Calculated properties

* Nb3CoC4 [No. 221]: PET-OMat-S (machine-learned potential) bulk modulus 283 GPa
* LaPtAuAl5 [No. 44], strontium incorporated on the lanthanum sublattice, substituted fraction x = 1/4: r2SCAN meta-GGA unit cell dimension a 4.155 angstrom, lattice parameter b 7.328 angstrom, lattice parameter c 9.969 angstrom, mean dopant-site bond length (CN = 18) 3.510 angstrom, relative change in mean atomic volume 0.316 %